Ti solute atom at the [001] symmetric tilt Σ5 (210) grain boundary in face-centred cubic Cu, one Cu atom replaced by solute per 0.86 nm² of GB, 1.1 Å from the boundary plane by DFT (r2SCAN) (remark: this method missed its lab check) => segregation energy from a substitutional site in bulk Cu (negative if bound) 0.09 eV
ruthenium at the coincidence-lattice interface between the (001) faces of Cu and TiN, Cu replaced by a solute atom 0.9 Å from the interface, coverage one solute per 0.83 nm², 13 and 9 surface cells matched, relative rotation 33.7°, TiN strained 1.5% and 1.5% by DFT (r2SCAN) (remark: not checked against measurements; an idealized interface, with no sites tried inside the TiN) => segregation energy from a substitutional site in bulk Cu (negative if bound) -0.98 eV
Sn at the coincidence interface of Cu(111) with Ru(0001), one solute atom per 0.72 nm², matched at 13:12 surface cells, rotated by 16.1°, Ru strained by -2.7% and -2.7% by DFT (PBEsol) (remark: not checked against measurements; an idealized interface, with no sites tried inside the Ru) => segregation energy from a substitutional site in bulk Cu (negative if bound) (most stable site) -0.39 eV